First-principles data

orthorhombic GeSe, neutral antisite Ge on the Se sublattice (Ge<sub>Se</sub>), 32-atom simulation cell by rVV10 → avg. 1NN radial relaxation around the defect (+ outward, − inward) 0.065 angstrom, maximum host-atom displacement Δr<sub>max</sub> 0.238 angstrom
WB [C2/c], neutral B vacancy, 32-atom cell by LDA → avg. 1NN radial relaxation around the defect (+ outward, − inward) -0.032 angstrom, maximum host-atom displacement Δr<sub>max</sub> 0.038 angstrom
pyrite-type PdSe<sub>2</sub>, neutral antisite Se on the Pd sublattice (Se<sub>Pd</sub>), 24-atom simulation cell by PBE → avg. 1NN radial relaxation around the defect (+ outward, − inward) 0.145 angstrom, maximum host-atom displacement Δr<sub>max</sub> 0.146 angstrom
CoAl [R-3m], neutral Al-on-Co antisite, 32-atom cell by PBEsol → avg. 1NN radial relaxation around the defect (+ outward, − inward) 0.041 angstrom, maximum host-atom displacement Δr<sub>max</sub> 0.112 angstrom
NbWMo<sub>2</sub>S<sub>8</sub> [Pmm2, orthorhombic], neutral Mo vacancy (V<sub>Mo</sub>) (site 1 of 2), 24-atom simulation cell by rev-vdW-DF2 (remark: doubtful: the cell, or its vacuum, may be too small for this result) → avg. 1NN radial relaxation around the defect (+ outward, − inward) 0.105 angstrom, maximum host-atom displacement Δr<sub>max</sub> 0.617 angstrom
WMoSe<sub>2</sub>Te<sub>2</sub> [P-6m2, hexagonal], neutral W vacancy (V<sub>W</sub>), 24-atom simulation cell by rev-vdW-DF2 → avg. 1NN radial relaxation around the defect (+ outward, − inward) -0.102 angstrom, maximum host-atom displacement Δr<sub>max</sub> 0.296 angstrom
ordered W<sub>0.5</sub>Mo<sub>0.5</sub>N [Pmm2, orthorhombic], neutral W vacancy (V<sub>W</sub>), 32-atom simulation cell by PBE → avg. 1NN radial relaxation around the defect (+ outward, − inward) 0.072 angstrom, maximum host-atom displacement Δr<sub>max</sub> 0.099 angstrom
HfZrSe<sub>2</sub>Te<sub>2</sub> [P2/m, monoclinic], neutral Zr vacancy (V<sub>Zr</sub>), 24-atom simulation cell by PBE+D3(BJ) → avg. 1NN radial relaxation around the defect (+ outward, − inward) -0.152 angstrom, maximum host-atom displacement Δr<sub>max</sub> 0.368 angstrom